Calculated properties

amorphous phase of In-Ga-Zn-O with 2:2:1 cation stoichiometry, Zn atom (bonded to 4 O at 1.87 to 2.12 Å), pristine, quenched model 7
functional: r2SCAN with semicore states
remark: such values missed their lab check; a learned potential made the glass
⁶⁷Zn NMR quadrupolar coupling parameter C_Q: 29.1 MHz